{"formula": "fergusonite DyNbO4", "case": "600 K", "xc": "r2SCAN", "phononic part of the thermal conductivity for heat flow along the crystallographic a axis [W/m-K]": 2.9, "κ_L,b [W/m-K]": 2.4, "c-axis phonon thermal conductivity k_ph [W/m-K]": 3.0}